First-principles data

| Formula | Space group | Case | Method | Eg (G0W0/r2SCAN) [eV] | Minimum spin-conserving direct band gap (r2SCAN+G0W0) [eV] | Energy separation between spin-up and spin-down conduction band edges from one-shot GW on r2SCAN [eV] | Valence band edge spin splitting (G0W0 on r2SCAN) [eV] |
|---|---|---|---|---|---|---|---|
| Al2VO4 | P4_122 | start: r²SCAN | G0W0@r²SCAN | 3.13 | 3.13 | 0.00 | 0.00 |